- Ta3Mo3Ge2Si (P-62m): SevenNet-0 (machine-learned potential) wavenumber of the lowest-lying optical phonon at the Brillouin zone centre (negative if imaginary) 51.50 1/cm